Computed values

- thulium sesquisulfide (space group Pnma): r2SCAN mean specific surface energy of the Wulff polyhedron 0.74 J/m2, fraction of the Wulff shape covered by the predominant {hkl} family 36 %, equilibrium crystal shape (ECS) flatness 1, elongation of the Wulff shape 1.1, sphericity of the Wulff shape 0.90, E_form (5 nm NP) -2.250 eV atom⁻¹
- ErFS (space group P4/nmm): r2SCAN (remark: 4f moments left out) magnetic moment 0.00 μB per atom
- BiNbTa2 (space group I4/mmm): r²SCAN+rVV10 density 12.50 g/cm^3, cohesive energy Ec 6.49 eV atom⁻¹, D(EF) 0.93 per eV per atom
- alpha-molybdenum digermanide, (100)-oriented surface: r2SCAN γ_surf 1.92 J/m2